Computed values

r2SCAN+D3(BJ)+SOC run on ordered HfTe0.5Se0.5S4 [P-1, triclinic] (remark: doubtful: the cell and its end members may not have kept one structure) finished: mixing energy relative to HfTeS4 and HfSeS4 in the C2/m structure = 4.879 meV atom⁻¹